{"formula": "Ti2NbW3N6", "sg": "R3, no. 146", "xc": "PET-OMat-S (machine-learned potential)", "bulk modulus B0 [GPa]": 325}
{"formula": "MgScTiCSn", "sg": "Pmmm, no. 47", "xc": "PBEsol", "Debye temperature derived from elastic moduli [K]": 528.4}
{"formula": "CsMg2Cd2P3", "sg": "R-3m, no. 166", "xc": "SCAN+rVV10", "formation energy [eV per atom]": -0.54}
{"formula": "ZrAuAl", "sg": "P6_3/mmc, no. 194", "xc": "r²SCAN", "remark": "without LO-TO splitting", "ω_max(Γ) [1/cm]": 331}